Calculated properties

We ran DFT-PBEsol on lithium bismuth sulfide (Li3BiS4) (space group I-42m, #121) and found that its hole eff. mass (directional harmonic avg.) is 0.590 m0, its G_VRH is 10.77 GPa, its E_Hill is 28.86 GPa, its c11 is 36.83 GPa, its c12 is 25.95 GPa and its c13 is 26.62 GPa. We ran DFT-PBEsol on lithium potassium aluminum chloride (LiK2AlCl6) (space group Fm-3m, #225) (remark: doubtful) and found that its hole eff. mass (directional harmonic avg.) is 1.211 m0. When potassium tetrafluorogallate (KGaF4) (space group P4/mmm, #123) is calculated with DFT-r2SCAN (remark: doubtful: two programs disagree under PBEsol), the hole eff. mass (directional harmonic avg.) is 1.459 m0. We ran vdW-DF2 on strontium zinc oxide (SrZn2O3) (space group Immm, #71) and found that its hole eff. mass (directional harmonic avg.) is 1.152 m0. When LiRbNa2Se2 (space group P4mm) is calculated with DFT-PBEsol, the hole eff. mass (directional harmonic avg.) is 0.674 m0. We ran DFT-PBEsol on K2LiP (space group R3m) (remark: doubtful) and found that its hole eff. mass (directional harmonic avg.) is 0.340 m0. We ran DFT (LDA) on AgGaP2Se4S2 (space group C2, #5) (remark: doubtful) and found that its hole eff. mass (directional harmonic avg.) is 0.547 m0. We ran DFT-r2SCAN on PbCd3SeS3 (space group Cm, #8) (remark: doubtful) and found that its hole eff. mass (directional harmonic avg.) is 1.007 m0. We ran DFT-PBEsol on barium strontium titanium telluride (BaSrTiTe4) (space group P21/m, #11) (remark: doubtful) and found that its hole eff. mass (directional harmonic avg.) is 0.562 m0. When yttrium indium sulfide (YInS3) (space group R3c, #161) is calculated with DFT (LDA) (remark: doubtful), the hole eff. mass (directional harmonic avg.) is 1.071 m0. We ran DFT-r2SCAN on Sr4Po3S (space group Pm-3m, #221) and found that its hole eff. mass (directional harmonic avg.) is 0.328 m0 and its maximum phonon frequency at Γ (simulation cell) is 135.6 cm-1. We ran r2SCAN+D3(BJ)-ATM+SOC on CsRbGe2F6 (space group Pm) (remark: doubtful) and found that its hole eff. mass (directional harmonic avg.) is 1.605 m0.